{"formula": "sphalerite-type cadmium(II) telluride", "case": "Cl_Te-As_Te associate, charge 0, atom: Cd with 1 As at 2.54 Å and 2 Te at 2.82 Å, 2.5 Å from the defect", "xc": "DFT-r2SCAN", "net Bader charge on Cd in the ground state [e]": 0.56, "Cd Bader charge variation ΔQ with respect to the perfect lattice [e]": -0.04}